DFT results

formula  system  theory  remark  log10 of the rate constant (s⁻¹) for reaction from the adsorbed state at 100 °C  log10 of the rate constant (s⁻¹) for reaction from the adsorbed state at 200 °C  log10 of the rate constant (s⁻¹) for reaction from the adsorbed state at 300 °C  log10 of the rate constant (s⁻¹) for reaction from the adsorbed state at 400 °C
α-cristobalite SiO2(101) at a hydroxyl coverage of 4.9 nm⁻² (one OH per silanol Si)  reaction O-H* + SnMe(NMe2)3 → O-Sn(NMe2)3* + CH4 (first ligand exchange), 1.63 nm² cell  transition-state theory on rev-vdW-DF2//r²SCAN+rVV10  r2SCAN+rVV10 missed its lab check on barriers; a barrierless path may exist  -5.2  -1.4  1.1  2.8